When the (010) surface plane of ordered Sc0.6In0.2Al0.2N [Imm2, #44] (slab thickness = 6.7 Å) is calculated with GGA-PBEsol, the valence band maximum below the vacuum level is 4.03 eV.
When a freestanding sheet of ordered Bi2S1.5Te1.5 [C2/m, #12] (2-layer stack) is calculated with PBE+D3(BJ), the valence band maximum below the vacuum level is 5.10 eV.